HSE06 run on VPd3 in P63/mmc finished: calculated band gap = 0.00 eV